Calculated properties

Within rev-vdW-DF2//r2SCAN+rVV10, the reaction HCl(g) → HCl(surface, split or whole) on HCl-treated amorphous HfO₂ with 1.7 HCl/nm² adsorbed on a surface that started with 6.7 OH/nm² (1.20 nm² supercell) (remark: not checked against measurements; one patch of a glass that a learned potential made) is found to have an average reaction energy from zero to this coverage of -1.36 eV and a ΔEr averaged over the coverage interval starting at 0.8 nm⁻² and ending at this coverage of -1.14 eV.
Within r2SCAN+rVV10//rev-vdW-DF2, CH₂N* → HCN* + H* on Co/Si-terminated CoSi(100) (remark: the same calculation in rev-vdW-DF2 missed its lab check; the slab's lower magnetic state isn't used) is found to have a barrier height from the adsorbed reactant to the transition state of 1.12 eV.
The reaction Mo(cht)(CO)3 → Mo(cht)(CO)2* + CO (Mo(cht)(CO)3 = tricarbonyl(cycloheptatriene)molybdenum) at a full inhibitor layer of bis(dimethylamino)dimethylsilane (bound by SiMe2(NMe2)2 + H* → SiC4H12N* + C2H7N; 1.8 per nm²), less one molecule per cell, on non-crystalline Al₂O₃ with 7.2 surface OH groups per square nanometer (surface cell area 1.11 nm²) was studied in r2SCAN+rVV10 (remark: one patch of a glass that a learned potential made; the slab has a lower form), where its dTS(Mo–O), reacting atoms equals 2.32 Å and its dTS(Mo–C), reacting atoms equals 2.59 Å.
An O atom (bonded to 1 Ga and 2 Zn; 3.08 Å from the defect) at an O vacancy holding one H (charge -1; as H on metal; the missing O was bonded to 3 In; nearest metals In at 1.9 Å, In at 1.9 Å, In at 2.0 Å, Zn at 2.9 Å and Ga at 3.5 Å) in amorphous InGaZnO₄ generated with a cooling rate of 3 K/ps was studied in DFT (r2SCAN) (remark: such values missed their lab check; a learned potential made the glass; metals trap two of the electrons, and in HSE06 such forms are almost never as stable as charge +1; includes a lasting rearrangement of the glass), where its C_Q (e²qQ/h) of ¹⁷O equals 5.04 MHz and its quadrupolar asymmetry equals 0.26.
Within r2SCAN+rVV10, the 180° domain wall on (10-10) in wurtzite ZnO (the zigzag inversion boundary IDB*, at -2% biaxial strain across the polar axis) (remark: not checked against measurements) is found to have a domain wall energy of 211.5 mJ/m², a domain-wall sideways-motion barrier per unit area (entire wall advancing one step) of 315.5 mJ/m², a depinning field for rigid motion of the whole domain wall at 0 K of 22 MV/cm and a polarization change from one side of the DW to the other of 188.6 μC/cm².
Within PBE0-D3(BJ)//ωB97X-D3(BJ), the electron-induced dipolar dissociation of gaseous MoO₂Cl₂(OH₂) into O⁻ and MoOCl₂(OH₂)⁺ (remark: not checked against measurements) is found to have a 0 K thermochemical limit for the reaction of 11.99 eV.
the aqueous conversion of [Pb(C6H4N3)(H2O)5]⁺ (roughly pentagonal pyramidal, singlet, ligand bound by 1 ring N) to [Pb(C6H4N3)(H2O)3]⁺ (seesaw, singlet, ligand bound by 1 ring N) (balanced by liquid water; ligand, in any protonation state: benzotriazole) was studied in PBE0-D3(BJ)/SMD//B3LYP-D4 with no outer waters (remark: not checked against measurements), where its ΔG° at 25 °C equals -17.2 kJ/mol.
Within CCSD(T)//ωB97X-D3(BJ), gaseous Cu(CO)3 (name: tricarbonylcopper) (remark: not checked against measurements) is found to have an ionization energy without geometry relaxation of 5.93 eV, an adiabatic IP of 5.91 eV, an EA_v of 0.80 eV, an adiabatic electron affinity of 1.00 eV and a VDE (anion) of 1.01 eV.